Simulation summary

* Be-for-Ru substitution in amorphous Ru37Ta37N26, mean over sites: PBEsol on r²SCAN geometries (remark: not checked against measurements; a learned potential made the glass; only 2 sites gave a value) substitution energy (against bulk Be and bulk Ru) 0.25 eV
* elementary step CH3CH(CH3)OH* ⟶ CH3CH(CH3)O* + H* on a Ru(0001) surface precovered with trimethylenemethane, C(CH2)3, at 2.9 nm⁻², 1.02 nm² cell, tmm: trimethylenemethane: rev-vdW-DF2 (remark: this method missed its lab check on clean surfaces' barriers) activation barrier from the adsorbed reactant 0.94 eV, energy of the transition state relative to the gas-phase reactant 0.60 eV
* [CuI2(H2O)3] (solvent: water), square pyramidal, doublet: B3LYP-D4/C-PCM with no outer waters bond length from Cu to I 2.630 Å, shortest bond length from Cu to water 2.109 Å, longest bond length from Cu to water 2.303 Å
* fluorinated m-HfO2(-111) at a coverage of 18.3 F atoms nm⁻², Co atom (bonded to 5 C and Co; one of 2 alike) of intact adsorbed dicobalt hexacarbonyl tert-butylacetylene, coverage 0.76 per nm²: r²SCAN+rVV10 (remark: the surface is metastable, as it has a lower form; a bond of the surface opens) shortest bond length Co-C 1.75 Å, longest bond length Co-C 1.96 Å, bond length Co-Co 2.43 Å, height above the adsorbate-free surface's top heavy atom 3.3 Å
* (110) surface of germanium with every outermost atom terminated by a single hydrogen atom, etch step (*Ge)(*GeH)2GeF + HCl(g) → (*GeH)2GeClF + *GeH (HCl breaking the Ge-Ge back bond), 1.36 nm² cell: transition-state theory on RPBE//r²SCAN+rVV10 (remark: r2SCAN+rVV10 missed its lab check on barriers) log10 of the rate of crossing the barrier in s⁻¹ (from the gas at 1 Torr, per free site, 25 °C) -28.5, log10 of the rate of crossing the barrier in s⁻¹ (from the gas at 1 Torr, per free site, 250 °C) -14.8, log10 of the rate of crossing the barrier in s⁻¹ (from the gas at 1 Torr, per free site, 600 °C) -7.4
* amorphous Ga-Zn mixed oxide with a molar Ga-to-Zn ratio of 2:1, H atom (neighbours Ga at 1.52 Å (which has 3 O); nearest O at 2.54 and 2.80 Å) at an O vacancy holding one H (charge -1; as H on metal; the missing O was bonded to 3 Ga; nearest metals Ga at 1.6 Å, Ga at 1.7 Å, Ga at 2.2 Å, Zn at 3.3 Å and Ga at 3.5 Å): HSE06 on r²SCAN geometries (remark: such values missed their lab check, which had only other elements; a learned potential made the glass; metals trap two of the electrons) quadrupole coupling C_Q of ²H 0.085 MHz, field-gradient asymmetry η 0.03
* HfZrO4 [Pc], Fe on Hf's site, net spin 5 μB at charge +1 and 6 μB at charge 0: HISS (remark: the same atoms are lower as another defect; the spin is unsure; the host itself traps this carrier about as well; this method missed its lab check) transition level above valence band (+1/0) 0.82 eV, transition level below conduction band (+1/0) 5.68 eV
* α-cristobalite SiO2(101) with 4.9 single silanols per nm², etch step (*O)ZrF3 + HF(g) → *OH + ZrF4(g) (HF breaking the last Zr-O back bond; once the site has reacted with 2 HF; Zr in place of the reacting Si atom; the site also has a dative bond to *OH), 1.63 nm² cell: r²SCAN+rVV10 change in the cell's outward dipole (after the step, with any gaseous product gone, from the surface before the step) 0.75 e Å
* cubic yttrium(III) oxide, N-Si pair (N_O–Si_Y), charge -2, on the Y site with 6 O at 2.25 to 2.33 Å: r2SCAN meta-GGA Bader charge of Y (one atom 3.5 Å from the defect's centre) 2.12 e, Bader charge of Y (one atom 3.6 Å from the defect's centre) 2.14 e, Bader charge of O (one atom 3.6 Å from the defect's centre) -1.43 e, Bader charge of O (one atom 3.8 Å from the defect's centre) -1.47 e, Bader charge of Y (one atom 4.0 Å from the defect's centre) 2.20 e, Bader charge of O (one atom 4.0 Å from the defect's centre) -1.47 e
* wurtzite gallium(III) nitride, O-H pair (O_N–H_i), net spin 1 μB at charge +1 and 0 μB at charge 0, in a metastable form at charge +1: HSE06 hybrid DFT (remark: one charge is never the lowest (negative U); the pair isn't bound at some charges) transition level above valence band (+1/0) 1.14 eV, transition level below conduction band (+1/0) 2.07 eV
* amorphous 2:3:1 indium-gallium-zinc oxide, O atom (bonded to 1 In and 2 Ga; 3.08 Å from the defect) at an O vacancy holding one H (charge -1; as H on metal; the missing O was bonded to 1 In, 2 Ga and 1 Zn; nearest metals Ga at 1.6 Å, Ga at 1.8 Å, Zn at 2.5 Å, In at 2.8 Å and Ga at 3.3 Å): HSE06 on r²SCAN geometries (remark: such values missed their lab check; a learned potential made the glass; metals trap two of the electrons, and in HSE06 such forms are almost never as stable as charge +1) quadrupole coupling C_Q of ¹⁷O 5.84 MHz
* reaction AlH3(N(CH3)3)* → AlH2(N(CH3)3)* + H* on Al-terminated γ-TiAl(110) precovered with 8.8 Cl per nm², 1.37 nm² cell: harmonic transition-state theory on r²SCAN+rVV10//rev-vdW-DF2 (remark: the same calculation in rev-vdW-DF2 missed its lab check on clean surfaces' barriers; the layer has a lower arrangement that the search missed; the surface itself rearranges; counts from the reactant's rearranged layer; the search may have missed a lower arrangement of the layer; may include a further rebuilding of the surface; the layer is metastable; no saddle, as the path falls straight to the products; the slab's lower magnetic state isn't used; may be too fast, as any rise to the separated fragments isn't counted) log10 of the reaction probability per collision from the gas (300 °C, if the layer doesn't block it) 0.0
* antipolar orthorhombic (Pbca) HfO2 with N on 1.56% of the anion sites and F on 1.56% of the anion sites, stress-free, Hf32O62NF cell: r2SCAN meta-GGA (remark: not checked against measurements) shortest edge of the pseudocubic cell 5.011 Å, middle edge of the pseudocubic cell 5.071 Å, longest edge of the pseudocubic cell 5.229 Å
* 2×1 reconstruction of clean Si0.25Ge0.75(001), band of the antisymmetric Si-H stretch of SiH3 bonded to Si (one mode per cell) at the reacting site after the step SiH4(g) → SiH3* + H* (at the two atoms of one dimer (bare Si and bare Si)), 2.5 nm² cell: rev-vdW-DF2 (remark: not checked against measurements; the product may have lower forms) infrared intensity (per cell, field normal to the surface) 0.4 km/mol
* non-crystalline InGaZnO4, O atom (bonded to 1 In, 1 Ga and 2 Zn; 3.43 Å from the defect) at an O vacancy holding one H (charge -1; as H on metal; the missing O was bonded to 2 In and 1 Zn; nearest metals In at 1.8 Å, In at 1.9 Å, Zn at 2.2 Å, Ga at 2.8 Å and Ga at 3.0 Å): LAK on r²SCAN geometries (remark: such values missed their lab check; a learned potential made the glass; the structure isn't a minimum in HSE06; it may ionize in a larger cell; metals trap two of the electrons, and in HSE06 such forms are almost never as stable as charge +1) quadrupole coupling C_Q of ¹⁷O -1.84 MHz
* sixfold-coordinated site on the α-AlF3 (01-12) surface, ligand transfer F* + Si(CH3)3(NMe2) → NMe2* + SiF(CH3)3, which hands NMe2 to a top Al atom (originally bonded to 6 F), 1.92 nm² cell: ωB97M-V//r²SCAN+rVV10 (remark: r2SCAN+rVV10 missed its lab check on barriers; a higher saddle may lie on the way; the barrier may be largely the molecule's release from another site) activation barrier (from the adsorbed state) 1.08 eV, transition-state energy (relative to the separated reactants) -0.48 eV, reverse barrier (from the adsorbed products) 0.88 eV, overall barrier (largest rise from any state to a later one, desorption included) 1.84 eV
* ZrSSe (Se-Zr-S from the bottom) on SnSe2 bilayer in AbC CbA stacking, sites lettered from the bottom, anions in capitals, strained to a common lattice: HSE06-D3(BJ) on r²SCAN+rVV10 geometries (remark: not checked against measurements) electrostatic potential step (vacuum above minus below) 18.2 mV
* solid Ni(C11H17O2)2 (C11H17O2 has SMILES C=CCCCCC(C(C)=O)=C(C)[O-]), molecular crystal, space group P2/c, 2 formula units per primitive cell: rev-vdW-DF2 (remark: this method missed its lab check on differences between like compounds; this functional's sublimation energies depend on the pseudopotentials) static sublimation energy (no vibrations) 195.1 kJ/mol, sublimation enthalpy at 298 K (estimated as the static energy minus 2RT) 190.1 kJ/mol, energy to separate the crystal into unrelaxed molecules 201.9 kJ/mol, energy change of a free molecule on relaxing from its shape in the crystal -6.9 kJ/mol
* HfO2:Ti (Pca2₁, Ti on 12.5% of cation sites), (001) film at +2% biaxial strain, one quasi-random Hf28Ti4O64 cell, uniform polarization reversal with oxygen crossing the cation planes, through Pbcm: r²SCAN+rVV10 mean travel of the anions relative to the cations 0.796 Å, effective charge of an anion over its travel -2.09 e
* monoclinic gallia, F-Fe pair (F_O–Fe_Ga), charge +1, spin 5/2, on the O site with 3 Ga at a mean 1.91 Å and the Ga site with 6 O at a mean 2.00 Å, about C1 symmetry, nucleus: F with 2 Ga at 1.92 to 2.20 Å and 1 Fe at 2.19 Å, part of the defect, 2.19 Å from the atom with the most spin: r²SCAN on HSE06 geometries net spin on the atom (in its Voronoi cell) 0.042 electrons
* the reaction Ir(EtCp)(chd)* → Ir(cyclo[CH2CHCHCHCHCH])(EtCp)* + H* on Ir(211), chd: 1,3-cyclohexadiene: harmonic transition-state theory on optB88-vdW//rev-vdW-DF2 (remark: the same calculation in rev-vdW-DF2 missed its lab check on barriers; an adsorbate's ring lies on the surface, and has nearly left its metal; DFT didn't follow the whole path) log10 of the forward rate constant in s⁻¹ (200 °C) 11.5, log10 of the forward rate constant in s⁻¹ (300 °C) 11.8, log10 of the forward rate constant in s⁻¹ (400 °C) 11.9, log10 of the backward rate constant in s⁻¹ (300 °C, per site at unit coverages) 0.5
* C2H6 on the (100) surface of rhodium: optB88-vdW//rev-vdW-DF2 (remark: the same calculation in rev-vdW-DF2 missed its lab check on binding energies) harmonic free energy of adsorption at 10 Pa (200 °C) 0.59 eV, harmonic free energy of adsorption at 10 Pa (300 °C) 0.79 eV, harmonic free energy of adsorption at 10 Pa (400 °C) 0.98 eV
* GaAs [F-43m], Sb on As's site at the Ga core of the 90° Shockley partial, Burgers vector 1/6⟨112⟩, line along ⟨110⟩, glide plane (111), core structure: glide set, with the double-period reconstruction, one defect per 16.0 Å of line: r2SCAN meta-GGA (remark: this method missed its lab check in Si) binding energy to the dislocation (positive if they attract, charge 0) 0.42 eV
* wurtzite aluminium nitride [#186], Ge-vacancy pair (Ge_Al–v_N), net spin 1 μB at charge -1 and 0 μB at charge -2, in a metastable form at charge -2: HISS (remark: one charge is never the lowest (negative U); a lower electronic state was found; such values missed their lab check) vertical photoionization energy (electron release from charge -2) 1.99 eV, vertical emission energy if radiative (hole capture at charge -2) 4.63 eV